With HSE06, we obtain for Hᵢ in zinc-blende gallium monophosphide (space group F-43m) (overall spin moment 1 μB when the defect charge is 0, 0 μB when it is -1, metastable arrangement when it is 0) (remark: one charge is never the lowest (negative U); other motions may carry the capture; such barriers missed their lab check, and real ones can be far lower) a Marcus capture barrier (electron capture at charge 0) of 0.60 eV. Calculations on the reaction Y(SCH3)* + CH3SH(g) → Y(SCH3)2* + H* (on O) at a top Y atom (originally bonded to 5 O) on adsorbate-free Y₂O₃(111) (bixbyite) (1.94 nm² supercell) with HSE06-D3(BJ)//r2SCAN+rVV10 (remark: not checked against measurements; a state may be metastable) yield a reaction energy of the ligand's uptake of -1.34 eV. With PBEsol, we obtain for Fe_Zr at the prismatic ⟨a⟩ edge dislocation in hexagonal zirconium (space group P6₃/mmc) (slip vector 1/3⟨11-20⟩, slip plane (1-100), dislocation line parallel to [0001], linear defect density 1 per 10.2 Å) a distance from Fe to its nearest atom (in the bulk) of 3.06 Å, a Löwdin charge of Fe (in the bulk) of 0.55 e and a Hirshfeld moment of Fe (in the bulk) of 2.64 μB. With DD-RSH-CAM, we obtain for Pb(Hf) in zircon-type hafnium(IV) silicate (remark: this charge state isn't settled) a distance from the Pb atom to its nearest neighbour, O (charge -1) of 2.24 Å, a displacement of the Pb atom from the lattice site (charge -1) of 0.00 Å, a distance from the Pb atom to its nearest neighbour, O (charge -2) of 2.33 Å and a displacement of the Pb atom from the lattice site (charge -2) of 0.00 Å. Calculations on gaseous GeMe(NH2) (name: amido(methyl)germanium) with binary-encounter-Bethe (BEB) theory on G0W0 levels//ωB97X-D3(BJ) (remark: not checked against measurements) yield an electron energy at the peak of the ionization cross section of 64 eV. With LAK on r2SCAN geometries, we obtain for an O atom (bonded to 1 Ga and 3 Zn; 3.17 Å from the defect) at an O vacancy holding two H (charge +2; as one H on metal and a hydroxyl; the missing O was bonded to 4 Zn; nearest metals Zn at 1.8 Å, Zn at 2.1 Å, Zn at 2.7 Å, Zn at 2.9 Å and Ga at 3.5 Å) in amorphous In-Ga-Zn-O (In:Ga:Zn = 1:3:6) (remark: such values missed their lab check; a learned potential made the glass) a quadrupole coupling C_Q of ¹⁷O of -0.62 MHz. Calculations on the reaction Si-C + HCl → Si-Cl + H-C of one molecule with one Si-C bond in amorphous SiOCN with 11 at.% H (Si₄₀O₄₀N₁₈C₁₀H₁₄ model) (one 2.03 Å bond selected for a low-lying TS, attacked Si [1 O, 1 N, 2 C], leaving C [4 Si], angles 99°, 115°, 116° to the bond) with PBE0-D3(BJ) on r2SCAN+rVV10 geometries (remark: barely checked against measurements; the glass is a bond-switching model; probably about 0.2 eV too low, to judge by coupled cluster on molecules; the highest of 2 saddles) yield a transition-state energy (relative to the free gas and the empty glass) of 0.94 eV and an activation barrier (from the molecule's lowest state beside the bond) of 1.51 eV. Calculations on a Ga atom (bonded to 4 O; 3.29 Å from the defect) at interstitial H (charge -1; as a hydroxyl; nearest metals Ga at 2.4 Å, Ga at 2.5 Å, In at 2.6 Å, In at 2.9 Å and Ga at 3.3 Å) in amorphous In-Ga-Zn oxide (In:Ga:Zn = 3:2:1) with r²SCAN (remark: such values missed their lab check; a learned potential made the glass; metals trap two of the electrons, and in HSE06 such forms are almost never as stable as charge +1) yield a quadrupole coupling C_Q of ⁷¹Ga of -9.2 MHz and a field-gradient asymmetry η of 0.79.